Simulation summary

## triclinic TaP₄S₆Cl₅ (No. 2)
r2SCAN+rVV10 results
avg. Bader charge (Ta): 2.56 e
avg. Bader charge (P): 0.94 e
avg. Bader charge (S): -0.60 e
avg. Bader charge (Cl): -0.55 e

## FrLiCdPo2 (I-4m2)
r2SCAN+rVV10 results
avg. Bader charge (Fr): 0.76 e
avg. Bader charge (Li): 0.88 e
avg. Bader charge (Cd): 0.39 e
avg. Bader charge (Po): -1.01 e

## orthorhombic niobium vanadium silicide (Nb₂VSi₆) (No. 21)
r2SCAN results
avg. Bader charge (Nb): 0.88 e
avg. Bader charge (V): 0.93 e
avg. Bader charge (Si): -0.45 e

## triclinic C₇H₆N₆O₆ (No. 2)
r2SCAN+rVV10 results
avg. Bader charge (C): 0.50 e
avg. Bader charge (H): 0.39 e
avg. Bader charge (O): -0.49 e
avg. Bader charge (N): -0.48 e

## triclinic C₄H₁₄MnN₈O₆ (No. 2)
r2SCAN+rVV10 results
avg. Bader charge (Mn): 1.59 e
avg. Bader charge (C): 1.26 e
avg. Bader charge (O): -1.29 e
avg. Bader charge (N): -0.85 e
avg. Bader charge (H): 0.56 e

## tetragonal Bi₂CmO₄Br (No. 123)
r2SCAN results
avg. Bader charge (Bi): 1.86 e
average Bader charge of Cm: 2.17 e
avg. Bader charge (O): -1.29 e
avg. Bader charge (Br): -0.73 e

## orthorhombic Pd-Pt-Ga compound PdPtGa (No. 62)
r2SCAN results
avg. Bader charge (Pd): -0.24 e
avg. Bader charge (Pt): -0.58 e
avg. Bader charge (Ga): 0.82 e

## Ba2PdAl (R3m)
r2SCAN+rVV10 results
avg. Bader charge (Ba): 0.78 e
avg. Bader charge (Pd): -2.02 e
avg. Bader charge (Al): 0.46 e

## CaVSbO6 (P-31c)
r2SCAN results
avg. Bader charge (Ca): 1.68 e
avg. Bader charge (V): 2.39 e
avg. Bader charge (Sb): 3.07 e
avg. Bader charge (O): -1.19 e

## tetragonal Sc-Pt-Ga compound Sc₂PtGa₈ (No. 123)
r2SCAN results
avg. Bader charge (Sc): 1.43 e
avg. Bader charge (Pt): -1.43 e
avg. Bader charge (Ga): -0.18 e

## monoclinic lanthanum yttrium carbide (LaYC) (No. 12)
r2SCAN+rVV10 results
avg. Bader charge (La): 1.08 e
avg. Bader charge (Y): 1.17 e
avg. Bader charge (C): -2.21 e

## orthorhombic Sc-Ni-Sn compound Sc₂Ni₂Sn₃ (No. 63)
r2SCAN results
avg. Bader charge (Sc): 1.50 e
avg. Bader charge (Ni): -0.57 e
avg. Bader charge (Sn): -0.61 e

## hexagonal Mg-Ag compound Mg₃Ag (No. 185)
r2SCAN results
avg. Bader charge (Mg): 1.35 e
avg. Bader charge (Ag): -4.05 e

## monoclinic lithium silver neptunium sulfide (Li₃Ag₂NpS₆) (No. 12)
r2SCAN results
avg. Bader charge (Li): 0.90 e
avg. Bader charge (Ag): 0.55 e
avg. Bader charge (Np): 2.02 e
avg. Bader charge (S): -0.97 e

## monoclinic La-Y-In compound La₂Y₃In₄ (No. 14)
r2SCAN results
avg. Bader charge (La): 1.37 e
avg. Bader charge (Y): 1.51 e
avg. Bader charge (In): -1.82 e

## orthorhombic SnS (tin monosulfide) (No. 63)
r2SCAN+rVV10 results
avg. Bader charge (Sn): 1.01 e
avg. Bader charge (S): -1.01 e

## rhombohedral lithium lead manganese fluoride (Li₂PbMnF₆) (No. 146)
r2SCAN+U results
avg. Bader charge (Li): 0.92 e
avg. Bader charge (Pb): 1.61 e
avg. Bader charge (Mn): 1.64 e
avg. Bader charge (F): -0.85 e

## tetragonal Ga₂PoSe₄ (No. 87)
r2SCAN+rVV10 results
avg. Bader charge (Ga): 1.06 e
avg. Bader charge (Po): 0.62 e
avg. Bader charge (Se): -0.69 e

## tetragonal Hf-Fe-Pd compound Hf₃FePd₁₂ (No. 123)
r2SCAN results
avg. Bader charge (Hf): 1.84 e
avg. Bader charge (Fe): 0.83 e
avg. Bader charge (Pd): -0.53 e

## orthorhombic V-Ru compound V₃Ru (No. 71)
r2SCAN results
avg. Bader charge (V): 0.52 e
avg. Bader charge (Ru): -1.57 e

## tetragonal LaGaO₃ (lanthanum gallate) (No. 127)
r2SCAN results
avg. Bader charge (La): 2.17 e
avg. Bader charge (Ga): 2.01 e
avg. Bader charge (O): -1.39 e

## orthorhombic La-Zn compound La₃Zn₁₁ (No. 71)
r2SCAN results
avg. Bader charge (La): 1.37 e
avg. Bader charge (Zn): -0.37 e

## tetragonal Co-Ni-Zn compound CoNiZn₂ (No. 123)
r2SCAN results
avg. Bader charge (Co): -0.04 e
avg. Bader charge (Ni): -0.26 e
avg. Bader charge (Zn): 0.15 e

## orthorhombic Ag₂TeSe₂S (No. 36)
r2SCAN+rVV10 results
avg. Bader charge (Ag): 0.36 e
avg. Bader charge (Te): 0.89 e
avg. Bader charge (Se): -0.46 e
avg. Bader charge (S): -0.68 e

## orthorhombic calcium tin nitride (Ca₂SnN) (No. 63)
r2SCAN results
avg. Bader charge (Ca): 1.38 e
avg. Bader charge (Sn): -0.76 e
avg. Bader charge (N): -2.00 e

## hexagonal La-Cr-Pb compound La₅CrPb₃ (No. 189)
r2SCAN results
avg. Bader charge (La): 1.17 e
avg. Bader charge (Cr): -0.63 e
avg. Bader charge (Pb): -1.74 e

## cubic K₆SbO₅Br (No. 216)
r2SCAN+rVV10 results
avg. Bader charge (K): 0.82 e
avg. Bader charge (Sb): 2.74 e
avg. Bader charge (O): -1.36 e
avg. Bader charge (Br): -0.87 e

## monoclinic cesium iron iodide (Cs₂FeI₄) (No. 11)
r2SCAN+U+rVV10 results
avg. Bader charge (Cs): 0.83 e
avg. Bader charge (Fe): 1.01 e
avg. Bader charge (I): -0.67 e

## orthorhombic scandium platinum silicide (Sc₂Pt₄Si₃) (No. 64)
r2SCAN results
avg. Bader charge (Sc): 1.69 e
avg. Bader charge (Pt): -1.57 e
avg. Bader charge (Si): 0.96 e

## Mg3CoPd2In3 (P-62m)
r2SCAN results
avg. Bader charge (Mg): 1.57 e
avg. Bader charge (Co): -0.74 e
avg. Bader charge (Pd): -1.58 e
avg. Bader charge (In): -0.27 e

## La4GeSi3 (Cm)
r2SCAN results
avg. Bader charge (La): 1.24 e
avg. Bader charge (Ge): -1.27 e
avg. Bader charge (Si): -1.23 e

## tetragonal zirconium osmium silicide (Zr₂OsSi₂) (No. 127)
r2SCAN results
avg. Bader charge (Zr): 1.51 e
avg. Bader charge (Os): -1.59 e
avg. Bader charge (Si): -0.72 e